Computed values

Calculations on gaseous allyl (name: allyl radical) with CCSD(T)//ωB97X-D3(BJ) yield an adiabatic ionisation potential (AIP) of 8.09 eV and an AEA of 0.47 eV.